Computed values

formula	symmetry	case	functional	remark	result
TaZr$_3$C$_2$N$_2$	R-3m	-	TPSS	-	density of states N(E) averaged over approximately E$_F$ ± 0.2 eV 0.298 states/eV per atom
InPd$_2$Hf	P4/mmm	+1.5% strain along the [100] axis, no transverse cell relaxation	MS-PBEl	-	density of states N(E) averaged over approximately E$_F$ ± 0.2 eV 0.479 states/eV per atom; mean Fermi speed 4.320 10⁵ m/s; E$_{strained}$ − E$_{unstrained}$ 2.020 meV/atom; uniaxial stress (tension positive) 2.434 GPa
PbPt$_5$P	P4/mmm	-	DFT (r2SCAN)	-	density of states N(E) averaged over approximately E$_F$ ± 0.2 eV 0.328 states/eV per atom
Ti3MoGe2	P-3m1	-	MS-PBEl	-	density of states N(E) averaged over approximately E$_F$ ± 0.2 eV 0.677 states/eV per atom
TaHf$_5$SiC$_3$	P3m1	-	hybrid DFT (HSE06)	-	density of states N(E) averaged over approximately E$_F$ ± 0.2 eV 0.297 states/eV per atom
Nb$_2$HfP	Cmcm	P = 20 GPa	DFT (PBEsol)	-	density of states N(E) averaged over approximately E$_F$ ± 0.2 eV 0.481 states/eV per atom
Sn$_2$Cu$_3$Pd$_4$	C2/m	+2% biaxial strain parallel to (100), zero out-of-plane strain	DFT (PBEsol)	-	density of states N(E) averaged over approximately E$_F$ ± 0.2 eV 0.295 states/eV per atom; E$_{strained}$ − E$_{unstrained}$ 12.55 meV/atom; average in-plane normal stress (+ tensile, − compressive) 6.493 GPa
Fe6InSi	R-3m	on the lattice of Fe6AlSi	DFT (PBEsol)	-	density of states N(E) averaged over approximately E$_F$ ± 0.2 eV 0.943 states/eV per atom; electron spin polarization in an energy window around E$_F$ 2.18 %; maximum local spin moment 2.340 Bohr magnetons
Ru$_7$Ag	Fm-3m	lattice fixed to that of AgAl$_7$	DFT (r2SCAN)	-	density of states N(E) averaged over approximately E$_F$ ± 0.2 eV 1.583 states/eV per atom
AuCuFe2O4	P-6m2	+2.4% biaxial strain in the (0001) plane, other dimensions held	SCAN+rVV10	-	density of states N(E) averaged over approximately E$_F$ ± 0.2 eV 0.368 states/eV per atom; electron spin polarization in an energy window around E$_F$ -69.47 %; maximum local spin moment 4.112 Bohr magnetons; E$_{strained}$ − E$_{unstrained}$ 9.975 meV/atom; average in-plane normal stress (+ tensile, − compressive) 6.418 GPa
W4GaGeC2	P-6m2	-	DFT (PBEsol)	-	density of states N(E) averaged over approximately E$_F$ ± 0.2 eV 0.467 states/eV per atom
Co$_2$Fe$_7$	P-3m1	+1.5% biaxial strain parallel to (0001), zero out-of-plane strain	optPBE-vdW	-	density of states N(E) averaged over approximately E$_F$ ± 0.2 eV 0.512 states/eV per atom; electron spin polarization in an energy window around E$_F$ -17.48 %; maximum local spin moment 2.632 Bohr magnetons; E$_{strained}$ − E$_{unstrained}$ 6.494 meV/atom; average in-plane normal stress (+ tensile, − compressive) 6.216 GPa
Ni5Ag3	Fmmm	-	DFT (PBEsol)	-	density of states N(E) averaged over approximately E$_F$ ± 0.2 eV 1.395 states/eV per atom; electron spin polarization in an energy window around E$_F$ -65.60 %; maximum local spin moment 0.490 Bohr magnetons
Mn5Ga	Cmmm	+0.5% biaxial strain in the (001) plane	DFT (PBEsol)	-	density of states N(E) averaged over approximately E$_F$ ± 0.2 eV 0.988 states/eV per atom; electron spin polarization in an energy window around E$_F$ 37.05 %; maximum local spin moment 2.661 Bohr magnetons; E$_{strained}$ − E$_{unstrained}$ 0.647 meV/atom; average in-plane normal stress (+ tensile, − compressive) 1.834 GPa
Fe4CoMn3	P4/mmm	-	DFT (PBEsol)	doubtful	density of states N(E) averaged over approximately E$_F$ ± 0.2 eV 1.159 states/eV per atom; electron spin polarization in an energy window around E$_F$ -17.59 %; maximum local spin moment 1.623 Bohr magnetons
ordered Sb$_2$S$_{0.5}$Se$_{2.5}$	C2/m	-	MS1	-	density of states N(E) averaged over approximately E$_F$ ± 0.2 eV 0.123 states/eV per atom